Calculated properties

palladium diphosphide (space group #15) by DFT-r2SCAN => mean P-site bond distance (CN = 4) 2.284 Å
Cd3PClI2 (space group Pm) by DFT-HSE06 => mean P-site bond distance (CN = 4) 2.492 Å
ordered Ga0.4Al0.6P (space group #8) by DFT-PBEsol => mean P-site bond distance (CN = 4) 2.364 Å